First-principles data

Crystal & Space group & Case & Theory & Remark & Result \\
\hline
baddeleyite (ZrO2) & - & lanthanum–vacancy complex (La_Zr–V_O), charge 0, spin 1/2, on the O site with 3 Zr at a mean 2.09 Å, about C1 symmetry, nucleus: Zr with 6 O at 2.07 to 2.17 Å, 3.6 Å from the atom with the most spin & hybrid DFT (HSE06) & - & net spin on the atom (in its Voronoi cell) 0.243 electrons; net s spin on the atom (in its PAW sphere) 0.022 electrons; net p spin on the atom (in its PAW sphere) 0.007 electrons; net d spin on the atom (in its PAW sphere) 0.086 electrons; net f spin on the atom (in its PAW sphere) 0.001 electrons \\
antipolar orthorhombic (Pbca) ZrO2 doped with 12.5 cat.% Sc, charge-compensated by oxygen vacancies on 3.12% of the O sites & - & Zr28Sc4O62 SQS supercell, one configuration, matched to the polar phase's (001) plane at -2% biaxial strain, own lowest-energy orientation & DFT (r2SCAN) & not checked against measurements & shortest edge of the pseudocubic cell 4.972 Å; middle edge of the pseudocubic cell 5.146 Å; longest edge of the pseudocubic cell 5.258 Å \\
Si3H8(a) → SiH3SiH2(a) + SiH3(a) on Si-terminated TaSi2(10-12) with 3.9 adsorbed N(CH3)2 per nm² & - & A = 1.53 nm² & rev-vdW-DF2 & this method missed its lab check on clean surfaces' barriers; the surface itself rearranges; the layer rearranges into a higher form than its reference, and a lower one may exist; only an estimate, as no saddle converged; it binds differently on the clean surface; the clean surface's value is doubtful & energy of the transition state less that on the clean surface, both relative to the gas 1.87 eV \\
fluorine-doped TiO2 in the anatase (I41/amd) structure (F on 3.12% of O sites, 1.8×10²¹ F atoms per cm³) & - & periodically doped with neutral impurities, r2SCAN cell parameters from before doping, excluding SOC & LAK on r2SCAN geometries & the same calculation in HSE06 missed its lab check & optical effective mass (undoped host with as many electrons in rigid bands) 1.14 m_e; unscreened plasma energy (undoped host with as many electrons in rigid bands) 1.49 eV \\
C2H5* on Al-terminated NiAl(100) & - & - & rev-vdW-DF2 & - & net Bader charge on the adsorbate -0.76 e; work function change on adsorption (one adsorbate per 1.0 nm²) -0.05 eV; highest harmonic wavenumber of the adsorbate 2966 cm-1 \\
amorphous InGaZnO_x (In/Ga/Zn molar ratio 1/3/6) & - & O atom (bonded to 2 In and 2 Zn; 3.15 Å from the defect) at two interstitial H from a split H2 (charge 0; as one H on metal and a hydroxyl; the metals nearest to either H are Zn at 1.7 Å, Zn at 1.8 Å, Ga at 2.3 Å, Zn at 2.5 Å and In at 2.7 Å) & HSE06 on r2SCAN geometries & such values missed their lab check; a learned potential made the glass & quadrupole coupling C_Q of ¹⁷O 4.48 MHz \\
the gas-phase ligand exchange InH2Cl + AlH3 → InH3 + AlH2Cl & - & - & ωB97X-D3(BJ) & - & reaction entropy at 298 K and 1 bar -1.1 J/(mol K); zero-point contribution to the reaction enthalpy -0.3 kJ/mol \\
exchange reaction CuI(g) + BCl3(g) → CuCl(g) + BCl2I(g) & - & - & ωB97X-D3(BJ) & - & reaction entropy at 298 K and 1 bar 10.9 J/(mol K); zero-point contribution to the reaction enthalpy -1.6 kJ/mol \\
diamond cubic Si & Fd-3m & Pt on Si's site next to interstitial Si, net spin 1 μB at charge +1 and 0 μB at charge 0 & DD-r2SCAN & it has rearranged away from the named sites; from an extrapolated curve; such values missed their lab check & relaxation energy (charge +1, from the geometry of charge 0) 0.06 eV; Huang Rhys factor (charge +1, from the geometry of charge 0) 2.7 \\
quartz (SiO2) & P3221, trigonal & hafnium–tin complex (Hf_Si–Sn_Si), charge +1, spin 1/2, about C1 symmetry, nucleus: Si with 4 O at 1.60 to 1.62 Å, 4.67 Å from the atom with the most spin & PBEsol on HSE06 geometries & the isotropic part lacks core polarization & isotropic ²⁹Si hyperfine coupling a 0.97 MHz; axial ²⁹Si hyperfine coupling b (A∥ = a + 2b) -0.10 MHz \\
anatase TiO2 (I41/amd) with Si on 6.25% of the Ti sites (1.8×10²¹ cm⁻³) & - & periodic array of neutral dopants, at the undoped r2SCAN lattice, no spin-orbit coupling & DFT (r2SCAN) & not checked against measurements & band velocity relative to the undoped band's (corrected for the array's band folding, conduction band, at the level that one electron per dopant would reach) 0.96; spectral weight kept by the unfolded band (conduction band, at the level that one electron per dopant would reach) 90 %; share of the band on Si (conduction band, at the level that one electron per dopant would reach) 0.0 %; share of the band on the replaced atom before doping (conduction band, at the level that one electron per dopant would reach) 6.0 % \\
AlN & - & calcium–hydrogen complex (Ca_Al–H_i), total magnetic moment 1 μB for q = +1 and 0 μB for q = 0 & DD-r2SCAN & such values missed their lab check & vertical emission energy if radiative (electron capture at charge +1) 4.71 eV; vertical photoionization energy (electron release from charge 0) 6.46 eV; vertical emission energy if radiative (hole capture at charge 0) 0.19 eV; vertical photoionization energy (hole release from charge +1) 1.93 eV \\
monoclinic HfO2 & P21/c, monoclinic & lutetium–zirconium complex (Lu_Hf–Zr_Hf), charge -1, atom: Lu with 7 O at 2.15 to 2.33 Å, part of the defect & r2SCAN ΔSCF & such values missed their lab check, which had only other elements & core-level Lu 4d binding-energy shift (relative to Lu on Hf's site at charge -1) 0.03 eV; initial-state part of the Lu 4d shift (relative to Lu on Hf's site at charge -1) 0.05 eV; final-state (screening) part of the Lu 4d shift (relative to Lu on Hf's site at charge -1) -0.02 eV \\
amorphous SiO2 (OH/Si = 1/6, modeled as Si36O75H6) & - & one NO molecule, guest stationary in the most stable position of one cell, its centre 3.14 Å from the nearest atom of the empty glass, nearest guest–host pair N–O at 2.90 Å & r2SCAN+rVV10 & the glass is a bond-switching model; the search can miss sites where the gas takes an electron or reacts & harmonic wavenumber of the guest with the glass held still (highest mode) 1990 cm-1; harmonic wavenumber of the guest with the glass held still (2nd highest mode) 150 cm-1; harmonic wavenumber of the guest with the glass held still (3rd highest mode) 90 cm-1; harmonic wavenumber of the guest with the glass held still (4th highest mode) 70 cm-1; harmonic wavenumber of the guest with the glass held still (5th highest mode) 60 cm-1; harmonic wavenumber of the guest with the glass held still (6th highest mode) 50 cm-1 \\
amorphous indium zinc oxide with an atomic In:Zn ratio of 2:1 & - & O atom (bonded to 3 In and 1 Zn; 3.55 Å from the defect) at interstitial H (charge -1; as H on metal; nearest metals In at 1.9 Å, In at 2.0 Å, Zn at 2.9 Å, In at 3.1 Å and In at 3.1 Å) & HSE06 on r2SCAN geometries & such values missed their lab check; a learned potential made the glass; usually not the lowest form at this charge & quadrupole coupling C_Q of ¹⁷O -2.01 MHz \\
reaction Ir(EtCp)(chd)* → Ir(EtCp)* + chd* on Ir(111) precovered with 5.6 CO per nm² & - & 1.61 nm² cell, chd: 1,3-cyclohexadiene & rev-vdW-DF2 & this method missed its lab check on clean surfaces' barriers; the barrier may be too high, as the path starts above the reactants' lowest state; DFT didn't follow the whole path & activation barrier from the adsorbed reactant 1.34 eV \\